Calculated properties

Bis(cyclopentadienyl)dimethylhafnium adsorbed on Ru(0001) (clean surface) (1.01 nm² of surface per supercell) was studied in transition-state theory on rev-vdW-DF2//r2SCAN+rVV10 (remark: this method missed its lab check on desorption), where its E_a(molecular desorption, 250 °C) in the Arrhenius rate law equals 1.60 eV, its log10(k_des/s⁻¹) for molecular desorption at 150 °C equals -1.2, its log10(k_des/s⁻¹) for molecular desorption at 250 °C equals 2.5, its log10(k_des/s⁻¹) for molecular desorption at 350 °C equals 4.9 and its log10(k_des/s⁻¹) for molecular desorption at 450 °C equals 6.7.

Within LDA, wurtzite AlN with Zn on 16.7% of the cation sites and Zr on 16.7% of the cation sites ((0001) film at 0% biaxial strain, one quasi-random Al32Zn8Zr8N48 cell, single domain) (remark: not checked against measurements) is found to have an e33 of 2.33 C m⁻², an e31 of -0.76 C m⁻², an e15 of -0.36 C m⁻² and an e31,eff of a substrate-clamped thin film of -1.96 C m⁻².

substitutional Ta at the Si site 2.1 Å below the Ru/Si-terminated CsCl-type RuSi(110) surface was studied in BEEF-vdW on rescaled rev-vdW-DF2 geometries (remark: the same calculation in rev-vdW-DF2 missed its lab check on pure metals), where its formation energy of substitutional Ta on the Si site (referenced to the elemental solids) equals 0.12 eV and its ΔE_seg (this site minus the equivalent site at 4.2 Å depth) equals -0.34 eV.

Within B3LYP-D4/C-PCM, the aqueous cleavage of the Si-Si bond of Si(OH)3-SiH3 (a cluster model of silicon) by OH⁻ (1 further explicit water, etchant at 1 mol/L, associative path) (remark: this method missed its lab check; with so few waters the separated reactants lie too high, so the etchant seems too reactive) is found to have a free energy rise between the two structures that determine the ωB97M-V barrier (25 °C) of 58.6 kJ/mol.